DFT results

ωB97X-D3(BJ) run on gaseous WOS2⁺, doublet, rearranged, cation of: oxodisulfidotungsten finished: d(W–O) = 1.658 Å, shortest W–S distance = 2.242 Å
ωB97X-D3(BJ) run on reaction of WO₂Cl₂ with HCOOH to form WO₂(HCOO)Cl and HCl in the gas phase finished: r_W–O (new bond in product 1) = 2.13 Å, Mayer bond order (MBO) of the newly formed W–O bond in the first product = 1.04, Hirshfeld partial charge on the W atom of the first product = 0.81 e, H-Cl distance (new bond, second product) = 1.28 Å, MBO(H–Cl) for the new bond in the second product = 0.99
ωB97X-D3(BJ) run on gaseous WOCl4(NHMe2), name: tetrachloro(dimethylamine)oxotungsten finished: d(W–O) = 1.670 Å, min. W-Cl distance (centre to ligand) = 2.297 Å, longest W–Cl distance from the central atom to a ligand = 2.315 Å, d(W–N) = 2.467 Å, θ_min(Cl–W–Cl) = 89 deg, widest Cl–W–Cl angle = 164 deg
ωB97X-D3(BJ) run on gaseous W(OH)⁺, quintet, cation of: hydroxotungsten finished: d(W–O) = 1.806 Å
ωB97X-D3(BJ) run on gas-phase protolysis WH2Cp2 + HCOOH → WH2(HCOO)Cp + CpH finished: r_W–O (new bond in product 1) = 2.08 Å, Mayer bond order (MBO) of the newly formed W–O bond in the first product = 0.99, Hirshfeld partial charge on the W atom of the first product = 0.33 e, H-C distance (new bond, second product) = 1.11 Å, MBO(H–C) for the new bond in the second product = 0.92
ωB97X-D3(BJ) run on gaseous W(OMe)⁻, quintet, anion of: methoxotungsten finished: d(W–O) = 1.974 Å
PBE0-D3(BJ) run on gaseous W(O)Me4 finished: W-L bond length (L bound through O) = 1.687 Å, shortest W-C bond length (center to ligand) = 2.129 Å, longest W–C distance from central atom to ligand = 2.170 Å, IAO charge on the central W = 1.76 e, atoms-in-molecules (AIM) charge of the central W atom = 2.45 e
ωB97X-D3(BJ) run on gas-phase reaction WCl5 + HOSiH2OSiH2OH → W(OSiH2OSiH2OH)Cl4 + HCl, second reactant: a molecular model of a pair of neighbouring silanols; surface modeled: silica (remark: the new group bends back onto the metal, which a surface may not allow) finished: r_W–O (new bond in product 1) = 1.84 Å, Mayer bond order (MBO) of the newly formed W–O bond in the first product = 1.15, Hirshfeld partial charge on the W atom of the first product = 0.56 e